Calculated properties

According to SevenNet-0 (machine-learned potential), Ba2ZrRuO6 (P4/mmm) (remark: without LO-TO splitting) has a highest-frequency Γ mode without LO–TO splitting of 621 cm⁻¹.